{"compound": "Pt2CuAl2", "space_group": "No. 127", "system": "Pt-site Au, 1 out of 12", "method": "r²SCAN+rVV10", "electronic DOS in a window of about ±0.4 eV centered on the Fermi energy [states/eV per atom]": 0.238}
{"compound": "Ti2NbZn", "space_group": "P4/mmm", "system": "Ta substituting for Nb, 1 in 8", "method": "DFT-PBEsol", "electronic DOS in a window of about ±0.4 eV centered on the Fermi energy [states/eV per atom]": 1.009}
{"compound": "Ti2ZnN", "space_group": "No. 194", "system": "Zn-site Li, 1 out of 8", "method": "HSEsol", "electronic DOS in a window of about ±0.4 eV centered on the Fermi energy [states/eV per atom]": 0.374}
{"compound": "Zr3Ag3S8", "space_group": "R-3m", "system": "Li substituting for Ag (6-fold site), 1 in 6", "method": "TM", "electronic DOS in a window of about ±0.4 eV centered on the Fermi energy [states/eV per atom]": 0.219}
{"compound": "Mg4Zn3", "space_group": "No. 191", "system": "neutral Zn vacancy, supercell size: 42 atoms", "method": "DFT (r2SCAN)", "electronic DOS in a window of about ±0.4 eV centered on the Fermi energy [states/eV per atom]": 0.313}
{"compound": "Sc2SbTe", "space_group": "No. 123", "system": "Te-site S, 1 out of 8", "method": "DFT-PBEsol", "remark": "doubtful", "electronic DOS in a window of about ±0.4 eV centered on the Fermi energy [states/eV per atom]": 0.454}
{"compound": "TaNb2MoW2", "space_group": "No. 12", "method": "WC", "electronic DOS in a window of about ±0.4 eV centered on the Fermi energy [states/eV per atom]": 0.723}
{"compound": "Li2UN2", "space_group": "P-3m1", "system": "C substituting for N, 1 in 18", "method": "DFT-PBEsol", "electronic DOS in a window of about ±0.4 eV centered on the Fermi energy [states/eV per atom]": 0.829, "spin polarisation near the Fermi level [%]": 54.11, "total magnetization of the cell [Bohr magnetons]": 15.06, "max. atomic spin moment ms [Bohr magnetons]": 1.298}
{"compound": "Ba3ScO", "space_group": "No. 221", "method": "WC", "electronic DOS in a window of about ±0.4 eV centered on the Fermi energy [states/eV per atom]": 1.596}
{"compound": "Nb3Si2", "space_group": "No. 127", "system": "Nb-site Ta (6-fold site), 1 out of 18", "method": "HSE12s", "electronic DOS in a window of about ±0.4 eV centered on the Fermi energy [states/eV per atom]": 0.445}
{"compound": "Pd4Ni2Si5Ge3", "space_group": "No. 8", "method": "SG4", "electronic DOS in a window of about ±0.4 eV centered on the Fermi energy [states/eV per atom]": 0.338}
{"compound": "Ge2SbS3", "space_group": "No. 2", "system": "neutral Ge vacancy (3-fold site), supercell size: 36 atoms", "method": "HISS", "electronic DOS in a window of about ±0.4 eV centered on the Fermi energy [states/eV per atom]": 0.150}
{"compound": "Sr2RhCoSi2", "space_group": "No. 115", "method": "r²SCAN+rVV10", "electronic DOS in a window of about ±0.4 eV centered on the Fermi energy [states/eV per atom]": 0.500}
{"compound": "RuCo2Ni3Al6", "space_group": "No. 107", "method": "hybrid DFT (HSE06)", "electronic DOS in a window of about ±0.4 eV centered on the Fermi energy [states/eV per atom]": 0.172, "spin polarisation near the Fermi level [%]": 13.39, "max. atomic spin moment ms [Bohr magnetons]": 1.423}
{"compound": "Ta3C2", "space_group": "R-3m", "system": "Sc substituting for Ta (6-fold site), 1 in 21", "method": "DFT-PBEsol", "electronic DOS in a window of about ±0.4 eV centered on the Fermi energy [states/eV per atom]": 0.301}
{"compound": "Mg8Bi", "space_group": "No. 139", "system": "neutral Bi vacancy, supercell size: 72 atoms", "method": "optB86b-vdW", "electronic DOS in a window of about ±0.4 eV centered on the Fermi energy [states/eV per atom]": 0.414}